First-principles data

With rev-vdW-DF2, we obtain for cleavage of Ta(CH3)3Cl2* into Ta(CH3)3Cl* + Cl* on an Al3Ta(110) slab terminated by Al and pre-covered by 3.6 CH3CH(CH2)CH3 per nm² (1.4 nm² cell) (remark: this method missed its lab check on clean surfaces' barriers; the barrier may be too high, as the path starts above the reactants' lowest state; the saddle has no imaginary mode on a rigid slab; the layer rearranges into a higher form than its reference, and a lower one may exist) an activation energy from the adsorbed reactant of 1.02 eV and an E_TS relative to the gas-phase reactant of 0.58 eV. Calculations on an O atom (bonded to 1 In and 2 Zn; 3.92 Å from the defect) at interstitial H (charge +1; as a hydroxyl; nearest metals Zn at 2.5 Å, In at 2.5 Å, In at 2.8 Å, In at 2.9 Å and Ga at 2.9 Å) in amorphous In-Ga-Zn-O (In:Ga:Zn = 3:1:2) with HSE06 on r2SCAN geometries (remark: such values missed their lab check; a learned potential made the glass) yield a ¹⁷O quadrupole coupling C_Q (eQV_zz/h) of 4.94 MHz. With ωB97M-V with measured sublimation enthalpies, we obtain for the reaction Cu(P(CH3)3)Cp(g) + 25/4 O2(g) → Cu(s) + P(CH3)3(g) + 5 CO2(g) + 5/2 H2O(g) (remark: this method missed its lab check) a ΔH_r at 298 K of -27.64 eV. Calculations on the band of the in-plane vibration of H bonded to three Mo (mixed with the up-and-down vibration of H bonded to three Mo; the lower in wavenumber of 2 such; one mode per cell) at the reacting site after the step AlHMe2 → AlMe2* + H* on adsorbate-free Mo(110) (1.1 nm² cell) with r2SCAN+rVV10 (remark: such values missed their lab check in r2SCAN+rVV10; the product may have lower forms) yield a ν̃_harm of 679 cm^-1 and a harmonic frequency of the deuterated isotopologue (D replacing H) of 484 cm^-1. With ωB97X-D3(BJ), we obtain for the prereaction complex for gas-phase formation of W(OH)4Cl and HCl from W(OH)3Cl2 and H2O by protonolysis (doublet) a W-Cl internuclear distance for the bond broken in going from reactants to products of 2.32 Å, a Mayer bond order of the W–Cl bond broken in the reaction of 1.02, a H-O internuclear distance for the bond broken in going from reactants to products of 0.97 Å, a Mayer bond order of the H–O bond broken in the reaction of 0.95, a W-O internuclear distance for the bond formed in going from reactants to products of 2.34 Å and a Mayer bond order of the new W–O bond made by the reaction of 0.32. With r2SCAN with HSE06 band edges, we obtain for a substitutional niobium impurity at the carbon site (Nb_{C}) in silicon carbodiimide nitride (Aea2, orthorhombic) (with the pure elements as reservoirs) (remark: not converged with the cell's size; not checked against measurements) a defect formation energy with E_F halfway between the VBM and CBM of 1.16 eV and a lowest-formation-energy charge state at midgap of 1 e. Calculations on the gas-phase addition Mo((CH3)3CN)2Cl2 + HI → Mo((CH3)3CNH)((CH3)3CN)Cl2I with transition-state theory with Eckart tunneling on PBE0-D3(BJ)//ωB97X-D3(BJ) (remark: not checked against measurements; may be far slower at low pressure) yield a log10(k_∞/cm³ molecule⁻¹ s⁻¹) at 100 °C of -13.3, a log10(k_∞/cm³ molecule⁻¹ s⁻¹) at 200 °C of -13.4, a log10(k_∞/cm³ molecule⁻¹ s⁻¹) at 300 °C of -13.4 and a log10(k_∞/cm³ molecule⁻¹ s⁻¹) at 400 °C of -13.4. With r2SCAN-D4//ωB97X-D3(BJ) (ωB97X-V for some structures), we obtain for the precursor complex in the gas-phase ligand metathesis of WH3(O)F with BH3 giving WH4(O) and BH2F (singlet) (remark: not checked against measurements) an enthalpy relative to the separated reactants at 298 K of -141.3 kJ/mol. With PBEsol, we obtain for an NbOI2-type monolayer of TiOI2 (in a form that is antipolar, with alternate rows of cells reversed, on the polar form's lattice) (remark: not checked against measurements; rough, as the gap is nearly or fully closed; the gap closes away from the polar form, so it's sensitive to the k-mesh) an E_rel (reference: polar structure) of 2.4 meV per 8-atom cell. Calculations on the 78 O atoms in amorphous Ga-Zn oxide (Ga:Zn = 1:5) (defect-free, quenched sample 5) with r2SCAN with semicore states (remark: such values missed their lab check; a learned potential made the glass) yield an average magnitude of the ¹⁷O quadrupole coupling constant C_Q over all O atoms of 3.09 MHz, a mean abs(C_Q) of ¹⁷O (22 sites, O–metal CN = 3) of 4.47 MHz and a mean abs(C_Q) of ¹⁷O (54 sites, O–metal CN = 4) of 2.54 MHz. Calculations on a wurtzite Al0.67Sc0.33N(0001) film sandwiched between two Mo(110) electrodes under short-circuit boundary conditions (8 cation planes thick, ordered alloy with zigzag chains of the rarer cation, bcc Mo strained to fit the film, abrupt single-domain model, with Sc in place of all the outermost cations at its top interface, polarized toward the top interface) with TASK on r2SCAN+rVV10 geometries (remark: not checked against measurements) yield an out-of-plane E-field in the film (negative if depolarizing) of 7.7 MV/cm. With r2SCAN, we obtain for an O atom (bonded to 4 In; 2.65 Å from the defect) at an O vacancy holding one H (charge -1; as H on metal; the missing O was bonded to 2 In and 2 Zn; nearest metals Zn at 1.7 Å, In at 1.9 Å, Zn at 2.2 Å, In at 2.4 Å and Zn at 3.3 Å) in amorphous In-Ga-Zn-O (In:Ga:Zn = 3:1:1) (remark: such values missed their lab check; a learned potential made the glass; it may ionize in a larger cell; metals trap two of the electrons, and in HSE06 such forms are almost never as stable as charge +1) a ¹⁷O quadrupole coupling C_Q (eQV_zz/h) of 3.52 MHz and a quadrupolar asymmetry of 0.42. With r2SCAN-D4//ωB97X-D3(BJ), we obtain for the gas-phase ligand exchange WOF4 + Al(N(CH3)2)3 → WO(N(CH3)2)F3 + Al(N(CH3)2)2F (remark: not checked against measurements) a 298 K reaction enthalpy of -76.2 kJ/mol. Calculations on a substitutional hafnium impurity at the aluminum site (Hf_{Al}) in purple plague (Fm-3m, cubic) with PBEsol on r2SCAN geometries (remark: not checked against measurements) yield a defect formation energy of dissolved Hf, chemical potentials fixed by bulk Hf and bulk Al of 0.73 eV. With r2SCAN+rVV10 with HSE06 band edges, we obtain for a substitutional gadolinium impurity at the arsenic site (Gd_{As}) in monoclinic arsenic triselenide (on the 4e site with 3 Se neighbours at a mean 2.42 Å, with the pure elements as reservoirs) (remark: not converged with the cell's size; the guest's 4f shell is frozen; not checked against measurements) a defect formation energy with E_F halfway between the VBM and CBM of -3.98 eV and a lowest-formation-energy charge state at midgap of 0.00 e. With DD-PBE0 on HSE06 geometries, we obtain for an indium–gold defect pair (In_{Si}–Au_{Si}) in diamond cubic silicon (charge -1, spin 1/2, about Cs symmetry, nucleus: Si with 3 Si at 2.32 to 2.36 Å and 1 Au at 2.38 Å, with the most spin, mean of 2 alike) a spin density integrated over the atom's Voronoi cell of 0.167 electrons. Calculations on a substitutional iron impurity at the gallium site (Fe_{Ga}) in β-gallium oxide (C2/m, monoclinic) (charge -1, spin 2, on the Ga site with 6 O at a mean 2.00 Å, about Cs symmetry, nucleus: Ga with 6 O at 1.89 to 2.11 Å, 3.04 Å from the atom with the most spin, mean of 2 alike) with PBEsol on HSE06 geometries yield a ⁶⁹Ga quadrupolar coupling constant C_Q of -6.76 MHz and a spin density integrated over the atom's Voronoi cell of -0.005 electrons. With HSE06, we obtain for Hf on Si's site near the interface of monoclinic HfO2(001) on amorphous SiO2 (6.3 Å into the amorphous SiO2 from interface 2, at a site bonded to 4 O) (remark: one site in one model; shallow levels aren't counted) a stable charge across the gap of monoclinic HfO2 of 0.00 e. With r2SCAN+rVV10, we obtain for the etch step (*C)2(*CH)CH + F2(g) → (*C)2CHF + *CHF (F2 breaking the C-C dimer bond) on diamond(100)-2×1 with two H per surface dimer, one on each atom (1.01 nm² cell) a length of the new C-F bond in the product (shorter of two) of 1.39 Å and a length of the new C-F bond in the product (longer of two) of 1.40 Å. Calculations on the loss of one N atom from adsorbed N2O to the Rh(111) surface, leaving NO* and N*, at a chlorine precoverage of 6.0 atoms per nm² (1.01 nm² cell) with harmonic transition-state theory on optB88-vdW//rev-vdW-DF2 (remark: the same calculation in rev-vdW-DF2 missed its lab check on clean surfaces' barriers; the barrier may be too high, as the path starts above the reactants' lowest state) yield a log10(k_1/s⁻¹), forward step, T = 200 °C of 5.5, a log10(k_1/s⁻¹), forward step, T = 300 °C of 6.6, a log10(k_1/s⁻¹), forward step, T = 400 °C of 7.4, a log10 of the reverse rate constant in s⁻¹ at 300 °C, per site at unit coverages of -0.1 and a log10(s_r) at 300 °C, with s_r the reactive sticking coefficient without blocking by the layer of -4.0. With r2SCAN, we obtain for an O atom (bonded to 3 Ga; 2.65 Å from the defect) at interstitial H (charge -1; as H on metal; nearest metals Ga at 1.5 Å, Ga at 2.5 Å, Ga at 3.0 Å, Ga at 3.1 Å and Ga at 3.3 Å) in amorphous indium-gallium oxide (1:2 In:Ga) (remark: such values missed their lab check; a learned potential made the glass; usually not the lowest form at this charge) a ¹⁷O quadrupole coupling C_Q (eQV_zz/h) of 6.55 MHz and a quadrupolar asymmetry of 0.26. With optB88-vdW//rev-vdW-DF2, we obtain for the reaction Ni(tmeda)Cl2* + AlH2* → Ni(tmeda)Cl* + AlH2Cl* on Al-terminated Ni2Al3(10-11) (tmeda: tetramethylethylenediamine) (remark: the same calculation in rev-vdW-DF2 missed its lab check; a lower path, on which other bonds change too, may exist) an E_act vs. separately adsorbed reactants of 0.54 eV. With ωB97M-V/SMD//B3LYP-D4, we obtain for the intermediate in the aqueous oxidation of the Ge-Ge bond of GeH(GeH3)(OH)-GeH3 (a cluster model of germanium) by H2O2 with HF (3 further explicit waters, etchant at 1 mol/L, its parts already together, multistep oxidation; at this point: adduct) a WBI(Ge–Ge_leaving) of 0.97, a q_IAO(central Ge) of 0.52 e and an IAO atomic charge on the departing Ge atom of 0.29 e. Calculations on Zn-for-Si substitution at the β-Si3N4(0001)/Si-terminated CoSi2(111) CSL interface (substituting on the most open Si site, one solute atom per 0.49 nm², matched at 4:1 surface cells, rotated by 0°, Si3N4 strained by -1.2% and -1.2%) with r2SCAN (remark: not checked against measurements; an idealized interface, with no sites tried inside the Si3N4; depends on the coverage, as the cell is narrow) yield a bulk-to-segregation-site energy difference for the solute, substitutional in bulk CoSi2 as reference (negative = exothermic segregation) of -0.08 eV.